Task: estimate the BLYP result for orthorhombic MoCS (Cmc21, orthorhombic).
Answer: average DOS within approximately ±0.4 eV of the Fermi level 0.226 states/eV per atom

Q: What does PBEsol give for Sc substituting for Ba in Ba2Nb5O9 (P4/mmm) (1 in 4)?
A: The average DOS within approximately ±0.4 eV of the Fermi level is 0.215 states/eV per atom.

Task: estimate the HSE12s result for neutral Co on the Ag site (Co_Ag) in cubic Mo6CoAg (Pm-3, cubic) (supercell of 32 atoms) (remark: doubtful).
Answer: net magnetic moment of the simulation cell (spin only) 13.87 μ_B

Q: What does r²SCAN+SOC give for tetragonal Ta2Ir2Au (P4/mbm, tetragonal)?
A: The ΔHf is -0.47 eV/atom.